First-principles data

When V_Ga near the interface of pseudomorphic Al<sub>0.5</sub>Ga<sub>0.5</sub>N on GaN(0001) (3.6 Å into the GaN from interface 1, the Ga face, (0001), of GaN against Al0.5Ga0.5N, at a site bonded to 4 N) is calculated with DFT (r2SCAN) (remark: one site in one model; shallow levels aren't counted; the defect moves or rebonds away from this site), the equilibrium charge state with E<sub>F</sub> = E<sub>VBM</sub> of GaN is 3 e and the favored charge state under n-type-limit conditions, E<sub>F</sub> = E<sub>C</sub> of GaN is -3 e.
When a Ga dangling bond with three N back-bonds where Ge replaces the Ga, near the Si<sub>3</sub>N<sub>4</sub>/GaN interface on the polar faces (0.6 Å into the GaN from interface 1, the Ga face, (0001), of GaN against Si3N4) is calculated with HISS (remark: one site in one model; shallow levels aren't counted), the equilibrium charge state with E<sub>F</sub> = E<sub>VBM</sub> of GaN is 2 e and the favored charge state under n-type-limit conditions, E<sub>F</sub> = E<sub>C</sub> of GaN is 0.00 e.
We ran hybrid DFT (HSE06) on O-vacancy defect near the interface between Al<sub>2</sub>SiO<sub>5</sub> and GaN(0001) (2.6 Å into the amorphous Al2SiO5 from interface 1, the Ga face, (0001), of GaN against Al2SiO5, at a site bonded to 2 Si) (remark: one site in one model; shallow levels aren't counted; a nearby site is lower; a lower state of another sort isn't counted; includes a wider rearrangement of the stack; a lower structure may be missing) and found that its equilibrium charge state with E<sub>F</sub> = E<sub>VBM</sub> of GaN is 2 e and its favored charge state under n-type-limit conditions, E<sub>F</sub> = E<sub>C</sub> of GaN is 0.00 e.
When V_Ga near the HfO<sub>2</sub>/GaN(0001) interface (4.2 Å into the GaN from interface 2, the N face, (000-1), of GaN against HfO2, at a site bonded to 4 N) is calculated with TASK (remark: one site in one model; shallow levels aren't counted; the defect moves or rebonds away from this site; includes a wider rearrangement of the stack), the equilibrium charge state with E<sub>F</sub> = E<sub>VBM</sub> of GaN is 3 e and the favored charge state under n-type-limit conditions, E<sub>F</sub> = E<sub>C</sub> of GaN is -3 e.